Computed values

Within G0W0@ωB97X-D3(BJ)//ωB97X-D3(BJ), gaseous AlMe2(OCH2CF3) (name: dimethyl(2,2,2-trifluoroethoxo)aluminium) is found to have a negative of the energy of occupied level 1 relative to vacuum, counted from the highest, degenerate levels grouped of 10.4 eV.
The point defect In_Sn in cassiterite (tin dioxide) (total spin moment of 2 μB in the +1 charge state and 1 μB in the 0 charge state) was studied in HSE06, where its ε(0/+1) − E_v equals 0.28 eV and its E_c − ε(0/+1) equals 2.58 eV.
Within r²SCAN with HSE06 band edges, vanadium at the aluminum position in ordered In0.25Al0.75As (space group P-43m) (ordered alloy, chemical potentials referenced to the elemental phases) (remark: not checked against measurements) is found to have a defect formation enthalpy with the Fermi energy at midgap of 1.11 eV and a stable charge state q at midgap E_F of 0.00 e.
MgZnO2 (Pmc21) with 6.25% of the Zn sites occupied by Mo (1.3×10²¹ cm⁻³) (ordered alloy, periodic array of neutral dopants, at the undoped r2SCAN lattice, site symmetry 1, no spin-orbit coupling) was studied in r2SCAN (remark: not checked against measurements; another form is close in energy, and other methods may prefer it; dopant states pin the Fermi level, so the carrier count is an estimate), where its centre energy of the second-lowest majority-spin Mo d band in the conduction band relative to E_v equals 4.16 eV, its E − E_V at the bottom of the second-lowest majority-spin Mo d conduction-band level equals 3.95 eV, its second-lowest majority-spin Mo d CB-level top, E − E_VBM equals 4.30 eV, its filling of the second majority-spin Mo d level counted up from the lowest, in the conduction band equals 0.0 % and its fraction on the molybdenum atom of the second-lowest majority-spin Mo d level in the conduction band equals 61 %.
The adsorbed product of the step O-H* + AlMe2(OiPr) → O-AlMe(OiPr)* + CH4 on chlorinated α-Al2O3(0001) (5.1 terminal Cl/nm², 5.1 bridging OH/nm²) (surface coverage 0.73 nm⁻²) was studied in r²SCAN on r²SCAN+rVV10 geometries (remark: the product may have lower forms), where its adsorbate-induced vacuum level shift relative to the adsorbate-free surface equals -0.70 eV.
Within HSE06, the Al_Zr–Cl_O center in monoclinic zirconia (space group P21/c) (charge +1, spin 1/2, on the O site with 3 Zr at a mean 2.09 Å, about C1 symmetry, nucleus: O with 4 Zr at 2.14 to 2.41 Å, 2.51 Å from the atom with the most spin) (remark: this charge is never the stable one) is found to have a ¹⁷O isotropic hyperfine coupling constant of -6.71 MHz, a uniaxial hyperfine constant b of the oxygen-17 nucleus (A∥ = a + 2b) of -4.90 MHz, a nuclear quadrupole coupling constant of ¹⁷O of -1.00 MHz, an electric field gradient asymmetry parameter of 0.86, a Voronoi atomic spin population ρ of 0.025 electrons and a site-projected net spin of s character (PAW sphere) of 0.001 electrons.
An O atom (bonded to 1 H at 0.98 Å, 1 Ga at 1.97 Å, 1 Zn at 2.02 Å and 1 In at 2.42 Å; bonded to the added H; 1.6 Å into the amorphous In3GaZn2O8 from the interface) at an In vacancy with added H (charge +1; spin moment 1 μB; 1.6 Å into the amorphous In3GaZn2O8 from the interface) in a stack of a-Al2O3-coated a-In3GaZn2O8 was studied in PBEsol ΔSCF on HSE06 geometries (remark: atoms' shifts narrowly missed their lab check; one small model of the interface; the mean of any spin-split line; the passivant doesn't stay bonded at the defect), where its O 1s chemical shift from the average binding energy in the bulk-like region of the amorphous In3GaZn2O8 in the absence of the defect equals 1.66 eV.
An O atom (bonded to 1 In and 2 Ga; 1.70 Å from the defect) at interstitial H (charge +1; as a hydroxyl; nearest metals Ga at 2.4 Å, In at 2.6 Å, Ga at 2.7 Å, Ga at 2.9 Å and Ga at 3.0 Å) in a-In-Ga-O (cation ratio In:Ga = 1:5) was studied in LAK on r²SCAN geometries (remark: such values missed their lab check; a learned potential made the glass), where its ¹⁷O quadrupole coupling C_Q (eQV_zz/h) equals -3.39 MHz.